Computed values

We ran PET-OMat-S (machine-learned potential) on tetragonal CoPtPdNi5 (P4/mmm) and found that its energy of formation is 0.00 eV/atom.

We ran PET-OMat-S (machine-learned potential) on monoclinic LaY2In3Se6 (C2/c) and found that its energy of formation is -1.34 eV/atom.